Calculated properties

Formula; Space group; Case; Method; Remark; Result
La₈SiBi₅; I4̄, tetragonal; neutral silicon on the bismuth site (site 2 of 2), 28-atom cell, from the pure elements; DFT-PBEsol; -; E_form 0.8 eV
Cd₆Se₅Te(101̄0); P31m, trigonal; 19.6 Å film; DFT-r2SCAN; -; ionization energy 5.9 eV
TiMo2Pt; P42/mmc; neutral Mo vacancy, 32-atom cell, from the pure elements; r2SCAN+SOC; doubtful: it includes the strain energy of another functional's geometry; E_form 2.2 eV
silver vanadium titanium sulfide Ag₂V₂TiS₆; C2/m, monoclinic; (010) slab, 9.9 Å film; DFT-r2SCAN; -; electronic DOS in a window of about ±0.2 eV centered on the Fermi energy 0.380 states/eV per atom
CoTeI; P21/m; sheet, 2 layers; rev-vdW-DF2; -; ionization energy 4.9 eV
berndtite (SnS₂); P3̄m1, trigonal; neutral tin vacancy, 27-atom cell, Sn-rich; r2SCAN+D3(BJ); -; E_form 6.4 eV
magnesium manganese chloride Mg₂MnCl₆; -; neutral magnesium on the chlorine site (next to 2 Mg and 1 Mn) in a sheet, 27-atom cell; DFT-r2SCAN; doubtful; conduction band minimum below the vacuum level 3.8 eV
calcium tin telluride CaSn₂Te₃; P3̄m1, trigonal; (112̄0) slab, 11.1 Å film; SOGGA; -; conduction band minimum below the vacuum level 3.8 eV
SbSeCl; P6₃mc, hexagonal; 2D slab, 1 layer; evGW0@r2SCAN; -; calculated minimum direct band gap 3.179 eV
Ti-Ru-Ir compound Ti₆Ru₅Ir; Immm, orthorhombic; -; r2SCAN+SOC; -; electronic DOS in a window of about ±0.4 eV centered on the Fermi energy 0.411 states/eV per atom
Sr-Zn-Sn compound SrZn₂Sn₂; P2₁/m, monoclinic; (010) slab, 4.5 Å film; DFT-HSE06; doubtful: it includes the strain energy of another functional's geometry; specific surface energy 0.6 J/m2
TaMoN; Cm; -; DFT (LDA); -; "electronic DOS in a window of about ±0.2 eV centered on the Fermi energy 0.609 states/eV per atom; average electron speed at the Fermi level 3.685 10⁵ m/s"
W-Rh compound WRh₅; P6̄2m, hexagonal; (101̄0) slab, 4.1 Å film; r2SCAN+D3(BJ)-ATM+SOC; doubtful: it includes the strain energy of another functional's geometry; specific surface energy 3.0 J/m2
hafnium selenide Hf₃Se; Cmcm, orthorhombic; -; HISS; -; electronic DOS in a window of about ±0.2 eV centered on the Fermi energy 0.409 states/eV per atom
NbWMo6; P4/mmm; neutral W vacancy, 32-atom cell; HSEsol; -; electronic DOS in a window of about ±0.4 eV centered on the Fermi energy 0.493 states/eV per atom
rocksalt ScAs(001); -; 16.2 Å film; DFT (LDA); -; electronic DOS in a window of about ±0.2 eV centered on the Fermi energy 0.127 states/eV per atom
Al4Zr2C5; R-3m; Mn substituting for Al (site 1 of 2), 1 in 12; DFT-HSE06; doubtful: it includes the strain energy of another functional's geometry; substitutional energy 1.8 eV
β-TiCu₃(100); -; 6.4 Å film; r2SCAN+D3(BJ); -; electronic DOS in a window of about ±0.2 eV centered on the Fermi energy 0.941 states/eV per atom
Cd3Hg2STe4; P1; (010) surface, 4.5 Å film; DFT-r2SCAN; -; calculated minimum direct band gap 2.019 eV
Cu-In-Al compound CuInAl; Ima2, orthorhombic; -; WC; -; electronic DOS in a window of about ±0.4 eV centered on the Fermi energy 0.346 states/eV per atom
Na-Sr-Sn compound Na₁₀SrSn₁₂; I4̄3m, cubic; substitutional indium on the tin site, 1 in 24; DFT-HSE06; doubtful; substitutional energy 0.8 eV
MgPb₂S₂Se; P3̄m1, trigonal; -; DFT-r2SCAN; -; m_e* 0.29 m0
hafnium zirconium tungsten carbide HfZr₃WC₅; R3m, rhombohedral; neutral zirconium vacancy (site 1 of 3), 30-atom cell; DFT-HSE06; -; electronic DOS in a window of about ±0.4 eV centered on the Fermi energy 0.319 states/eV per atom
Ba4Sb3; I-43d; Cs substituting for Ba, 1 in 16; MS-B86bl; -; substitutional energy 2.2 eV